Calculated properties

Crystal; Space group; Case; Method; Remark; ΔEf [eV]
InGa5Sb6; #156; neutral Sb vacancy (site 1 of 6), 36-atom supercell, referenced to the pure elements; r2SCAN meta-GGA; doubtful; 3.16